DFT results

Calculations on Co2Al3 in P-3m1 with DFT-LDA (remark: without LO-TO splitting) yield a maximum zone-center phonon frequency (no LO-TO splitting) of 405 cm-1.
With PET-OMAD-S (machine-learned potential), we obtain for W4Ru in I4/m (remark: without LO-TO splitting) a maximum zone-center phonon frequency (no LO-TO splitting) of 195 cm-1.